DFT results

| formula | symmetry | functional | result |
|---|---|---|---|
| CuRhYSi₂ | I-4m2 | PET-OMAD-S (machine-learned potential) | Hill shear modulus 57.78 GPa; Hill-averaged Young's modulus 151.6 GPa; second-order elastic constant C11 192.9 GPa; second-order elastic constant C12 78.76 GPa; second-order elastic constant C13 116.3 GPa; second-order elastic constant C33 212.4 GPa |
| Zn₂CdSeTe₂ | I-4m2 | HSEsol | calculated band gap 1.60 eV |